Simulation summary

Formula; Space group; System; Theory; Remark; Result; lab value
MnAu4; C2/m, No. 12; -; HSEsol; not the ground state; "density of states within about 0.4 eV of the Fermi level 0.260 states/eV per atom; largest spin moment on one atom 4.535 μB"; MnAu4 (I4/m): ordered moment 4.15 μB (for Mn)
BaZnGe; P4/nmm, No. 129; -; HSE12+SOC; -; density of states within about 0.4 eV of the Fermi level 0.126 states/eV per atom; -
WNi3; R-3m, No. 166; -; DFT-r2SCAN; -; "density of states within about 0.4 eV of the Fermi level 1.135 states/eV per atom; spin polarisation near the Fermi level 50.95 %; highest zone-centre vibration of the computed cell 247.8 cm⁻¹; largest spin moment on one atom 0.724 μB"; -
W4V2CN5; P3m1, No. 156; fixed Nb4V2CN5 cell; DFT (LDA); -; density of states within about 0.4 eV of the Fermi level 0.536 states/eV per atom; -
ordered Sn0.375Ge0.625; I-42m, No. 121; -; DFT-PBEsol; -; "density of states within about 0.4 eV of the Fermi level 0.453 states/eV per atom; highest zone-centre vibration of the computed cell 185.1 cm⁻¹"; -
Ir3Ru; Imm2, No. 44; -; DFT-PBEsol; -; "density of states within about 0.4 eV of the Fermi level 1.073 states/eV per atom; highest zone-centre vibration of the computed cell 228.3 cm⁻¹; energy of mixing from Ru and Ir in the P63/mmc structure -49.78 meV/atom"; -
Y6SbO12; R-3, No. 148; -; SG4; -; density of states within about 0.4 eV of the Fermi level 0.551 states/eV per atom; -
Ti2CoAl2; P-1; -; DFT-HSE06; -; density of states within about 0.4 eV of the Fermi level 0.468 states/eV per atom; -
Mo3ZrSe8; P-3m1; on the lattice of Hf3ZrSe8; SOGGA; -; "density of states within about 0.4 eV of the Fermi level 0.825 states/eV per atom; largest spin moment on one atom 0.000 μB"; -
YbAgRuSi2; F222, No. 22; -; DFT-HSE06; -; "density of states within about 0.4 eV of the Fermi level 0.463 states/eV per atom; energy of mixing from YbRu2Si2 and YbAg2Si2 in the I4/mmm structure 158.4 meV/atom"; -
V2SiGe; P21; -; DFT (LDA); -; density of states within about 0.4 eV of the Fermi level 0.646 states/eV per atom; -
L12 VNi3; Pm-3m, No. 221; -; DFT-r2SCAN; doubtful; density of states within about 0.4 eV of the Fermi level 0.948 states/eV per atom; -